DFT results

| compound | space group | theory | result |
|---|---|---|---|
| Se<sub>3</sub>SiTe<sub>4</sub>Y<sub>8</sub> | R-3m | r2SCAN+rVV10 | absorption of a small sphere in water (400 to 700 nm) 21 μm²/μm³; absorption of a small sphere in water (700 to 1350 nm) 14 μm²/μm³ |
| CaAg4Sb2 | R-3m | DFT-r2SCAN | nearest neighbours (Ag–Sb) 2.80 Å; nearest neighbours (Ca–Sb) 3.26 Å |